Simulation summary

## SiO2 on the {0001} faces of 4H-SiC, C atom (bonded to 3 Si at 1.85 to 1.86 Å and 1 Sb at 2.16 Å; bonded to the added Sb; 1.4 Å into the 4H-SiC from the interface at the Si face (0001) of 4H-SiC) at a Si dangling bond (backed by three C) with Sb in place of the Si (charge 0; 0.3 Å into the 4H-SiC from the interface at the Si face (0001) of 4H-SiC) in a stack
HSE06 results
remark: one small model of the interface
intrinsic-atomic-orbital (IAO) charge of C (ground state): -1.07 e